{"formula": "amorphous InGaZnO4 of low density (5.53 g/cm³)", "case": "Ga atom (bonded to 5 O; 3.74 Å from the defect) at an O vacancy (charge 0; the missing O was bonded to 2 In and 1 Ga; nearest metals Ga at 1.2 Å, In at 1.8 Å, In at 2.6 Å, Ga at 3.3 Å and Zn at 3.6 Å)", "xc": "r2SCAN", "remark": "such values missed their lab check; a learned potential made the glass; the sign means little, as η is near 1", "⁷¹Ga quadrupolar coupling constant C_Q [MHz]": 7.4, "ηQ": 0.91}